Calculated properties

Task: estimate the HSE06 ΔSCF on r2SCAN+rVV10 geometries result for a C atom (bonded to 2 H, O and C) of intact adsorbed SiMe3(OEt) on dried amorphous SiO<sub>2</sub> surface with strained, exposed Si and a free OH density of 1.4 nm⁻² (at a coverage of 0.69/nm²) (remark: not checked against measurements; one small patch, and a learned potential made the glass; the surface is metastable, as it has a lower form).
Answer: core-level C 1s binding-energy shift (relative to C bonded to 2 H, O and C in gaseous SiMe3(OEt)) 0.99 eV

Task: estimate the DD-r2SCAN result for a vacancy of O next to a vacancy of O in InGaZnO4 (P2/m) (with its cations ordered, on the O site with 2 Ga + 2 Zn neighbours at a mean 1.99 Å and the O site with 2 Ga + 2 Zn neighbours at a mean 1.99 Å, net spin 1 μB at charge +1 and 0 μB at charge 0, in a metastable form at charge +1) (remark: one charge is never the lowest (negative U); such values missed their lab check).
Answer: vertical absorption energy for exciting an electron from the defect at charge 0 to the conduction band 2.26 eV and vertical transition energy for radiative hole capture, initial charge state 0 1.82 eV

Q: What does B2GP-PLYP-D3(BJ)//ωB97X-D3(BJ) give for the gas-phase dissociative electron attachment e⁻ + WO(OMe)2 → W(OMe)2 + O⁻ (remark: not checked against measurements; a ground state's spin is unsure)?
A: The thermodynamic threshold energy at 0 K is 6.19 eV.

Q: What does transition-state theory on r2SCAN+rVV10 give for trimethylaluminium adsorbed on a full inhibitor layer of acetic acid (bound by AcOH → C2H3O2* + ½ H2; 7.6 per nm²), less one molecule per cell, on clean Ru(0001) surface (1.57 nm² supercell) (remark: not checked against measurements; the inhibitors move aside, over an unknown barrier; with estimated vibrations)?
A: The Arrhenius activation energy E<sub>a</sub>,des for desorption of the intact molecule, T = 250 °C is 0.72 eV, the log10 of the pre-exponential factor for molecular desorption in s⁻¹ at 250 °C is 18.5, the log10 of the molecular desorption rate constant in s⁻¹ at 150 °C is 9.9, the log10 of the molecular desorption rate constant in s⁻¹ at 250 °C is 11.6 and the log10 of the molecular desorption rate constant in s⁻¹ at 350 °C is 12.7.